Computed values

Calculations on Bi_As at the As core of the perfect 60° dislocation in GaAs (#216) (Burgers vector 1/2⟨110⟩, line along ⟨110⟩, glide plane (111), core structure: glide set, with a 5/7 ring and a single period, one defect per 16.0 Å of line) with r²SCAN (remark: this method missed its lab check in Si) yield a binding energy to the dislocation (positive if they attract, charge 0) of 0.56 eV.
Calculations on magnesium on the silicon site at the undissociated screw dislocation in Si (#227) (Burgers vector 1/2⟨110⟩, line along ⟨110⟩, core structure: glide set, reconstructed with a double period, one defect per 15.4 Å of line) with r²SCAN (remark: this method missed its lab check) yield a binding energy to the dislocation (positive if they attract, Fermi level at mid-gap, charge 0 at the core and -1 in the bulk) of 1.29 eV, a binding energy to the dislocation (positive if they attract, charge 0) of 1.41 eV and a binding energy to the dislocation (positive if they attract, charge -1) of 1.19 eV.
Calculations on substitutional V on the Si site at the Si-core 90° Shockley partial in SiC (#216) (Burgers vector 1/6⟨112⟩, line along ⟨110⟩, glide plane (111), core structure: glide set, with the double-period reconstruction, one defect per 12.3 Å of line) with HSE06 on r2SCAN geometries (remark: the same calculation in r2SCAN missed its lab check in Si) yield a binding energy to the dislocation (positive if they attract, Fermi level 0.64 eV above the valence band) of 1.12 eV and a binding energy to the dislocation (positive if they attract, Fermi level 2.23 eV above the valence band) of 1.08 eV.